Task: estimate the r²SCAN result for LiBa₃IrO₆ (space group C2/c).
Answer: average Bader volume of Li 3.6 Å³, average Bader volume of Ba 23.0 Å³, average Bader volume of Ir 11.2 Å³ and average Bader volume of O 14.5 Å³

Task: estimate the r²SCAN result for MgCdCr₄Se₈ (space group F4̄3m).
Answer: average spin moment per Cr atom including induced moments 3 μ_B

Q: What does r²SCAN give for Rb₂Li₂GeO₄ (space group P1̄)?
A: The density of states effective mass for electrons is 0.44 m_e, the CB effective density of states at 300 K is 7.3e+18 cm⁻³, the energy difference between the first and second conduction bands is 1.85 eV, the hole eff. mass is 5.6 m_e, the hole DOS effective mass is 8.2 m_e and the valence band effective density of states N_v at 300 K is 5.9e+20 cm⁻³.

Q: What does r²SCAN give for Co2NiCuN (space group P4/mmm)?
A: The real relative permittivity (n² − k²) at 633 nm is -0.16 and the ε″(633 nm) is 17.

Q: What does r²SCAN+rVV10 give for C₁₀H₁₂CoNO₇P (space group P1̄)?
A: The bulk-to-shear modulus ratio is 2.00, the longitudinal sound velocity v_L is 4.75 km/s, the transverse speed of sound is 2.60 km/s, the mean sound velocity v_m is 2.90 km/s, the Θ_D is 417 K and the κ_ph,min is 1.3 W/(m K).

Q: What does HSE give for Na₃LiPa₂Te₆ (space group C2/m)?
A: The calculated E_g is 2.25 eV.

Q: What does r²SCAN+U+rVV10 give for K₂VBr₂Cl₄ (space group I4/m)?
A: The hole eff. mass (ab plane) is 3.8 m_e and the c-axis hole effective mass is 2.4 m_e.

Task: estimate the r²SCAN result for Ba₂LaCu₂TaO₈ (space group P4/mmm).
Answer: occupation n_3d per Cu atom 9.3, Cu 3d-band center vs. VBM (occupied states) -2.39 eV, occupation n_5d per Ta atom 2.4, Ta 5d-band center vs. VBM (occupied states) -4.64 eV, occupation n_2p per O atom 5.1 and O 2p-band center vs. VBM (occupied states) -2.87 eV